{"compound": "CaIr2RhAl4", "space_group": "R-3m, No. 166", "system": "ruthenium incorporated on the iridium sublattice (Ru_Ir), 25% Ru", "method": "DFT (r2SCAN)", "lattice constant a [Å]": 4.201, "lattice constant c [Å]": 26.25, "mean distance from the doped site to its 10 nearest neighbours [Å]": 2.694, "change in volume per atom [%]": -0.009}
{"compound": "Ga3B15P16O2", "space_group": "Cm, No. 8", "system": "middle pair", "method": "hybrid DFT (HSE06)", "remark": "doubtful: it includes the strain energy of another functional's geometry", "interaction energy of the pair (negative for attraction) [eV]": -5.775}
{"compound": "SrPd2InSn(100)", "space_group": "P4/nmm, No. 129", "system": "4.7 Å film", "method": "vdW-DF-C09", "density of states within about 0.2 eV of the Fermi level [states/eV per atom]": 0.556}
{"compound": "Fe15GaGe4", "space_group": "P4/mmm, No. 123", "method": "hybrid DFT (HSE06)", "density of states within about 0.4 eV of the Fermi level [states/eV per atom]": 0.395, "spin polarisation near the Fermi level [%]": -38.62, "largest spin moment on one atom [μB]": 3.012}
{"compound": "Mo3CoNi2Si3(010)", "space_group": "Imm2, No. 44", "system": "8.1 Å film", "method": "MS-B86bl", "density of states within about 0.2 eV of the Fermi level [states/eV per atom]": 0.589}
{"compound": "TaW2Mo", "space_group": "Pmmm, No. 47", "system": "neutral tungsten monovacancy (V_W) (next to 4 Ta and 4 W), 32-atom cell", "method": "BEEF-vdW", "density of states within about 0.4 eV of the Fermi level [states/eV per atom]": 0.591}
{"compound": "MgTaN2", "space_group": "I41/amd", "system": "(101) surface, 11.5 Å film", "method": "rev-vdW-DF2", "calculated band gap [eV]": 0.00}
{"compound": "ScNiPt3Au", "space_group": "R3m, No. 160", "method": "hybrid DFT (HSE06)", "calculated band gap [eV]": 0.00}